We ran r²SCAN on a neutral H_i center in Ga4CuIr3Sr2 (P-4m2) (30-atom cell, μ_i = μ_i(pure element)) and found that its E_form is 0.06 eV.

We ran HSE on a neutral v_W center in MoTiW2Te8 (P1) (24-atom cell, μ_i = μ_i(pure element)) (remark: doubtful: it includes the strain energy of another functional's geometry) and found that its E_form is 3.01 eV.

When a neutral W_V center in MoW2VSi8 (P4/mmm) (48-atom cell, μ_i = μ_i(pure element)) is calculated with r²SCAN, the E_form is 0.25 eV.

When a neutral Zr_Hf center in Pd9ZrHf2 (P4/mmm) (24-atom cell, μ_i = μ_i(pure element)) is calculated with r²SCAN, the E_form is 0.18 eV.

When a neutral W vacancy (next to 3 S and 3 Se) in W2Mo3S6Se4 (Cm) (30-atom cell, from the pure elements) is calculated with r2SCAN+rVV10 (remark: doubtful: it includes the strain energy of another functional's geometry), the E_form is 5.95 eV.

When a neutral Ge_Ti center (site 1 of 2) in Pt3Ti3Ge2Si (Imm2) (36-atom cell, μ_i = μ_i(pure element)) is calculated with GGA-PBEsol, the E_form is 2.17 eV.

We ran HSE on a neutral v_P center (next to 2 Ga and 2 In) in ordered In0.75Ga0.25P0.5As0.5 (P-4m2) (32-atom cell, μ_i = μ_i(pure element)) (remark: doubtful: it includes the strain energy of another functional's geometry) and found that its E_form is 2.88 eV.

When a neutral v_Ge center (site 2 of 4) in ordered Sn0.6Ge0.4 (C2) (supercell size: 30 atoms, chemical potential limit: Ge-rich) is calculated with GGA-PBEsol, the E_form is 1.43 eV.